Within EV93, monoclinic gallium oxide is found to have a calculated smallest direct gap of 2.817 eV. As measured, Ga2O3 (C2/m) has a smallest direct gap of 4.9 eV (β, ARPES).
Ru₂Ga₃ (I4/mmm, No. 139) (+1.5% uniaxial strain along [100], other dimensions held) was studied in r²SCAN, where its mean distance to the nearest neighbour equals 2.589 Å, its shortest distance from Ru to its first shell of neighbours equals 2.567 Å and its longest distance from Ru to its first shell of neighbours equals 3.157 Å.